First-principles data

Q: What does DFT (PBEsol) give for Lu substituting for Sc in BaSc2O4 (I41/amd) (1 in 8)?
A: The substitution energy is -0.01 eV.

Task: estimate the DFT-LDA result for the (101̄0) facet of WPt₅ intermetallic (R32) (thickness t = 5.5 Å) (remark: doubtful: it includes the strain energy of another functional's geometry).
Answer: surface energy γ 2.92 J m⁻²

Q: What does DFT (PBEsol) give for a substitutional tantalum impurity at the scandium site (next to 3 C) in Sc₈C₃O (R3̄m) (site fraction 1/16)?
A: The average DOS within approximately ±0.4 eV of the Fermi level is 0.684 states/eV per atom.

Task: estimate the HSE06 hybrid DFT result for Nb substituting for Ta in Ta2Pd3 (I4/mmm) (1 in 10).
Answer: substitution energy -0.04 eV

Task: estimate the r2SCAN meta-GGA result for the (110) facet of ZrAg₂In intermetallic (Fm3̄m) (thickness t = 4.7 Å).
Answer: average DOS within approximately ±0.2 eV of the Fermi level 0.777 states/eV per atom

Task: estimate the HSE06 hybrid DFT result for neutral hydrogen in an interstitial position in Y₂Pt₂Pd₄B (yttrium platinum palladium boride) (I4/mmm) (supercell size: 36 atoms).
Answer: average DOS within approximately ±0.4 eV of the Fermi level 0.307 states/eV per atom

Task: estimate the r²SCAN+rVV10 result for a substitutional cadmium impurity at the indium site (site 2 of 2) in NaScIn₂Cl₆ (sodium scandium indium chloride) (R3) (site fraction 1/8) (remark: doubtful).
Answer: substitution energy 1.20 eV

Task: estimate the HSE06 hybrid DFT result for ZB InP.
Answer: a-axis lattice constant 5.902 Å, calculated density 4.711 g/cm3, mean nearest-neighbour distance 2.556 Å and minimum nearest-neighbour distance 2.556 Å
Experimentally, it has a = 5.869 Å (zincblende, table headed low temperature) and a density of 4.78 g/cm³ (single crystal, 298 K).

Task: estimate the HSE06 hybrid DFT result for a substitutional cadmium impurity at the indium site (site 2 of 5) in In₅GaP₃As₃ (Pm) (site fraction 1/10).
Answer: theoretical largest energy gap near the Fermi level 0.566 eV and theoretical energy of the lowest unoccupied state relative to the highest occupied state 0.000 eV

Task: estimate the WC result for Pb5SSe2Te2 (C2/m) (remark: doubtful).
Answer: average electron effective mass 0.14 m_e

Q: What does SevenNet-l3i5 (machine-learned potential) give for a substitutional nickel impurity at the aluminum site in ZnAl₂Te₄ (zinc aluminum telluride) (P4̄2m) (site fraction 1/8)?
A: The substitution energy is 1.45 eV.

Q: What does vdW-DF-C09 give for the (110) facet of Sc₅Fe intermetallic (C2/m) (thickness t = 12.2 Å) (remark: doubtful: it includes the strain energy of another functional's geometry)?
A: The surface energy γ is 1.82 J m⁻².

Q: What does HISS give for a neutral silicon vacancy defect (site 6 of 13) in Ge₂Si₁₃C (Cm) (supercell size: 32 atoms)?
A: The average DOS within approximately ±0.4 eV of the Fermi level is 0.121 states/eV per atom.

Task: estimate the r²SCAN-L result for In₂Ga₆As₅Sb₃ (P3m1).
Answer: theoretical energy of the lowest unoccupied state relative to the highest occupied state 0.000 eV

Task: estimate the r2SCAN meta-GGA result for the (110) surface of IrInO4 (I41md) (7.0 Å film).
Answer: mean nearest-neighbour distance 1.946 Å, slab thickness between the outermost nuclei 6.699 Å and minimum nearest-neighbour distance 1.863 Å

Q: What does SevenNet-0+D3(BJ) (machine-learned potential) give for a neutral zinc vacancy defect (site 2 of 6) in Zn₈SeTe₇ (Cm) (32-atom host supercell, chemical potentials taken from the elemental phases)?
A: The E_f is 1.49 eV.